hcp Al (space group P63/mmc), (11-20) surface, 7.1 Å film | LDA | surface energy: 1.2 J/m² [expt.: Al (Fm-3m): mean surface energy = 1.14 J/m² (at 23-32% of melting temperature, possibly oxidized surface, void annealing)]
PtS$_2$ (111) surface (space group Pa-3), thickness t = 10.1 Å | LDA (remark: doubtful: the gap is so narrow that the bands may be crossed or inverted) | calculated minimum direct band gap: 0.083 eV
D019 WIr$_3$ (0001) surface, thickness t = 11.0 Å | rev-vdW-DF2 | calculated band-gap energy: 0.0 eV
T2-MgAl$_2$C$_2$ (10-11) surface (space group P-3m1), thickness t = 5.2 Å | HSE06@PBE | VBM depth below vacuum: 4.1 eV
ordered Cd$_{0.5}$Hg$_{0.5}$S (11-20) surface (space group P3m1), thickness t = 4.2 Å | PW91 | VBM depth below vacuum: 6.1 eV
PtGe$_2$ (010) surface (space group Pnnm), thickness t = 6.2 Å | PBEsol | density of states N(E) averaged over approximately E$_F$ ± 0.2 eV: 0.484 states/eV per atom
K$_2$Au$_3$, (100) surface slab, roughly 7 angstroms thick | LDA (remark: doubtful) | density of states N(E) averaged over approximately E$_F$ ± 0.2 eV: 0.331 states/eV per atom
ScCu$_2$AlO$_4$ (space group P-3m1), neutral missing oxygen atom (next to 3 Al and 1 Cu), 32-atom supercell, elemental reference states | MACE-MPA-0 (machine-learned potential) | ΔE$_f$: 5.5 eV
InTe (10-10) surface (space group P6$_3$/mmc), thickness t = 11.2 Å | LDA (remark: doubtful) | density of states N(E) averaged over approximately E$_F$ ± 0.2 eV: 0.370 states/eV per atom
ZrTiMoN$_3$ (space group Pm) | r2SCAN | formation energy from the elements: -1.4 eV per atom
ordered BeTe$_{0.25}$Se$_{0.75}$ (space group P-43m), neutral beryllium self-interstitial, 32-atom host supercell | HSE06@PBE | calculated maximum gap around the Fermi energy: 1.343 eV | calculated E$_{LUMO}$ − E$_{HOMO}$: 1.343 eV
FeNi$_3$B$_4$ (space group Pm) | PBEsol | ρ$_{calc}$: 7.341 g/cm^3 | average distance from each atom to its closest neighbor: 1.942 Å | lattice constant a: 3.899 Å | lattice constant b: 2.962 Å | lattice parameter c: 5.390 Å | β (conventional cell): 90.37 deg
ordered Ge$_{0.5}$Si$_{2.5}$N$_4$ (space group F-43m), neutral missing nitrogen atom (next to 4 Si), 28-atom host supercell | PBEsol (remark: doubtful) | net spin magnetisation per cell: 0.332 μB | highest spin magnetic moment among all atomic sites: 0.063 μB
In2PAs (space group P-4m2), S substituting for As, 1 in 8 | r2SCAN | calculated maximum gap around the Fermi energy: 0.445 eV | calculated E$_{LUMO}$ − E$_{HOMO}$: 0.000 eV
Pt2Rh (space group P-3m1), (0001) surface, 20.4 Å film | PBE | average distance from each atom to its closest neighbor: 2.741 Å | film thickness (nucleus to nucleus): 18.02 Å | closest atom–atom distance: 2.730 Å
YCu (space group Pm-3m), (110) surface, 9.7 Å film | PBEsol | density of states N(E) averaged over approximately E$_F$ ± 0.2 eV: 0.845 states/eV per atom
sulvanite-type Cu$_3$VSe$_4$, arsenic atom occupying a selenium lattice site, 25% As doping | r2SCAN | lattice constant a: 5.592 Å | mean distance between the dopant and its 4 nearest neighbours: 2.366 Å | change in average atomic volume: 0.360 %
ordered Cd$_{0.5}$Hg$_{0.5}$Te (space group P3m1) | SevenNet-l3i5 (machine-learned potential) | volume: 37 Å³ per atom
C40 CrSi2 (space group P6222), (0001) surface, 10.6 Å film | PBE (remark: doubtful) | WF: 4.2 eV [expt.: CrSi2 (P6222): work function = 3.7 eV]
wurtzite MgSe (space group P63mc), (10-10) surface, 14.6 Å film | PBE+D3(BJ) (remark: doubtful: it includes the strain energy of another functional's geometry) | surface energy: 0.6 J/m²
Ta2Nb3N5 (space group C2) | PET-OMat-S (machine-learned potential) | volume: 11 Å³ per atom
In$_2$S$_3$, free-standing 2D crystal | HSE06 | calculated band-gap energy: 1.9 eV
ordered Mg$_{0.5}$Zn$_{0.5}$Se, (11-20) surface slab, thickness ≈ 8 Å, indexed as {110} in the underlying cubic cell, Te substituted for the outermost Se | PBEsol | average distance from each atom to its closest neighbor: 2.453 Å | thickness excluding van der Waals radii: 7.312 Å | nearest-neighbor distance between a substituted site and the rest of the film: 2.546 Å
Al6P2AsSb3 (space group Pmm2), neutral Sb vacancy (site 3 of 3), 48-atom cell | optB88-vdW | net spin magnetisation per cell: 0.966 μB | highest spin magnetic moment among all atomic sites: 0.235 μB
tetragonal zircon BiVO$_4$ (110) surface (space group I4$_1$/amd), thickness t = 10.5 Å | PBE+U | electron affinity χ: 4.9 eV
ordered Ga$_{0.2}$Al$_{0.8}$P (space group R3m) | PBE | wavenumber of the lowest-lying optical phonon at the Brillouin zone centre (negative if imaginary): 67.23 cm-1 | direction-averaged optical dielectric constant: 8.605 | zero-frequency electronic refractive index (directional average): 2.933 | n$_e$ − n$_o$: -0.014
SrNi$_2$As$_2$ (space group I4/mmm), neutral arsenic self-interstitial, +1.2% biaxial epitaxial strain on (001) (ordered-phase indexing), 25-atom simulation cell | PBE | largest host-atom relaxation distance: 1.129 Å
α-LiAlO$_2$ (11-20) surface, thickness t = 5.7 Å | rigid-ion Morse (force field) | surface energy: 2.6 J/m²
CdTe (110) surface, thickness t = 9.2 Å | revPBE+D3 (remark: doubtful: it includes the strain energy of another functional's geometry) | surface energy: 0.4 J/m²
ordered Mg$_{0.5}$Cd$_{0.5}$S$_{0.5}$Se$_{0.5}$ (space group P3m1), copper atom occupying a magnesium lattice site, substituted fraction x = 1/9 | B3LYP | calculated maximum gap around the Fermi energy: 1.566 eV | calculated E$_{LUMO}$ − E$_{HOMO}$: 1.258 eV | net spin magnetisation per cell: 1 μB | highest spin magnetic moment among all atomic sites: 0.401 μB
BiSb$_3$Se$_2$Te$_4$, free-standing 2D crystal | PET-OMAD-S (machine-learned potential) | formation energy from the elements: -0.2 eV per atom
Cu$_2$Al$_3$ (space group C2/m) | EAM (force field) (remark: doubtful: it relaxed to a cell whose proportions differ from the given one's by over 8%) | volume: 15 Å³ per atom